When Ca4Bi2Se (I-42d) is calculated with PBE0, the band gap by PBE0 is 1.96 eV.